{"compound": "Li4MoO5", "space_group": "P-1", "system": "Br(O) (site 2 of 5), 1/20 substitution", "method": "DD-PBE0", "calculated energy of the lowest unoccupied state relative to the highest occupied state [eV]": 3.010, "net spin magnetic moment per cell [μB]": 1}
{"compound": "stannite-type Cu2CdGeTe4", "method": "HSE06", "calculated energy of the lowest unoccupied state relative to the highest occupied state [eV]": 0.677}